Calculated properties

trigonal SnSi3C2Ge2 (space group P3m1), Al_Si (next to 3 C and 1 Ge), 1 of 12 replaced by r2SCAN meta-GGA => substitution energy -1.60 eV
monoclinic TaWV2C4 (space group P2/m), Mo_W, 1 of 4 replaced by OFR2 (remark: doubtful: it includes the strain energy of another functional's geometry) => substitution energy -0.25 eV